Simulation summary

TASK run on cubic perovskite SrSiO3 finished: electron band mass = 0.36 m_0
r²SCAN+D3(BJ) run on C18H16S2 (P21/c), at 1.5 GPa finished: electron band mass = 2.41 m_0
DFT (PBEsol) run on Li4Ga2Al2Se3S5 (#1) finished: electron band mass = 0.33 m_0
r²SCAN+rVV10 run on Mo2VReS8 (#44), -2.4% (010) biaxial strain finished: electron band mass = 0.64 m_0
rVV10 run on C9H8BrNS (#2), 0.5 GPa (remark: doubtful: the cells may differ in a second way, such as a distortion that only some of them made, so their differences needn't come from the stated change) finished: electron band mass = 1.97 m_0
DFT (r2SCAN) run on MnTiF6 (P-1), -3% biaxial strain in the (010) plane, other dimensions held (remark: doubtful) finished: electron band mass = 6.58 m_0
HSEsol run on CH8N4O4Te (#2) finished: electron band mass = 0.94 m_0
DFT (r2SCAN) run on ordered Os2Si1.5Ge1.5 (#21) (remark: doubtful) finished: electron band mass = 1.60 m_0
hybrid DFT (HSE06) run on Y3Ga2Al2N7 (#160) finished: electron band mass = 0.37 m_0
DFT (r2SCAN) run on Ba2Al2O5 (#123), 5 GPa finished: electron band mass = 0.68 m_0
rev-vdW-DF2 run on CrGaSe3 (#11), FM spin arrangement finished: electron band mass = 0.52 m_0
HSEsol run on C10H22MnN4O16P4 (#2), 5 GPa (remark: doubtful) finished: electron band mass = 6.28 m_0
DFT (PBEsol) run on NaCl (#160), -3% (11-20) biaxial strain finished: electron band mass = 0.47 m_0
r²SCAN+D3(BJ)-ATM run on Ba2Cu2Cd2O5 (#12) finished: electron band mass = 0.56 m_0
DFT (r2SCAN) run on BaCu2Se2 (Pnma), +2.4% biaxial strain in the (001) plane, other dimensions held finished: electron band mass = 0.17 m_0
DFT (r2SCAN) run on CdPb3Se2Te2 (#160), with the lattice vectors of MgPb3Se2Te2 finished: electron band mass = 0.21 m_0
DFT (r2SCAN) run on Mg2Cd3ZnS6 (#10) finished: electron band mass = 0.23 m_0
DFT (PBEsol) run on CsYHgSe3 (#63), uniaxial strain ε = +0.75% along [010] finished: electron band mass = 0.21 m_0
DFT (PBEsol) run on Na2Li2CaBi2 (#166) finished: electron band mass = 0.05 m_0
PBEsol+D3(BJ) run on GaAl4Sb2As3 (#119) finished: electron band mass = 0.16 m_0
MS1 run on La2Si2O7 (#12) finished: electron band mass = 0.70 m_0
HSE06+D3 run on CAsF5N2OSe2 (P21/c) finished: electron band mass = 5.07 m_0
DFT (PBEsol) run on SrBi2SnO6 (R3), -1.6% biaxial strain in the (10-10) plane finished: electron band mass = 1.06 m_0
DFT (PBEsol) run on TiGeO4 (#82), -0.75% (001) biaxial strain finished: electron band mass = 1.94 m_0
DFT-LDA run on C8H6N2S6 (#14), 0.5 GPa finished: electron band mass = 0.64 m_0
r²SCAN+rVV10 run on C16H4Cl4N4 (#2), +0.5% (001) biaxial strain finished: electron band mass = 2.93 m_0
hybrid DFT (HSE06) run on Sr2V2O7 (#12) finished: electron band mass = 2.06 m_0
DFT (r2SCAN) run on C12H12O4 (#12), 4.5 GPa (remark: doubtful) finished: electron band mass = 5.01 m_0
DFT (r2SCAN) run on Cs2TeO4 (#139) finished: electron band mass = 0.73 m_0
DFT (PBEsol) run on Al3Ga3S6TeSe2 (Cm), +1% biaxial strain in the (001) plane finished: electron band mass = 0.21 m_0
GAM run on CdBr2 (#122) finished: electron band mass = 0.37 m_0
LDA+SOC run on CsVCl6 (#12) (remark: doubtful: it relaxed to a cell whose proportions differ from the given one's by over 8%) finished: electron band mass = 1.49 m_0